First-principles data

crystal  space group  system  theory  result  expt.
BeO  I4/m  -  r²SCAN  ΔHf -2.87 eV/atom  BeO (P63mc): formation enthalpy -599 kJ/mol (298 K)
PdBr2  Pnnm  -  r²SCAN  crystal density 4.97 g/cc; decomposition energy ΔEd (compound minus competing phases) 24 meV atom⁻¹; E_coh 2.66 eV/atom  PdBr2 (P21/c): cohesive energy 2.47 eV per atom (heats of formation); PdBr2 (amorphous): density 5.173 g/cm³ (288 K)
PtB2S4  I4/m  -  r²SCAN  crystal density 4.93 g/cc; decomposition energy ΔEd (compound minus competing phases) 26 meV atom⁻¹; E_coh 4.75 eV/atom  -
PdPtBi2  P-3m1  -  PBEsol  temperature coefficient of the phonon-limited resistivity at 300 K 0.34 % per K  -
Zr3Cu3Sb4  I-43d  compare: mixture  PBEsol against the same mixture  E(compound) − E(competing-phase mixture) in PBEsol 184 meV atom⁻¹  -
KLiZrF6  F-43m  -  r²SCAN, of the electrons alone, at long wavelengths  refractive index n 1.430; birefringence Δn 0.000  -
CaSnI4  Pmm2  -  HSE06+D3  atomic volume 39.2 Å^3/atom  -
SrCuSbOSe2  P21/m  -  r²SCAN+rVV10  crystal density 5.94 g/cc; decomposition energy ΔEd (compound minus competing phases) -10 meV atom⁻¹; E_coh 4.18 eV/atom  -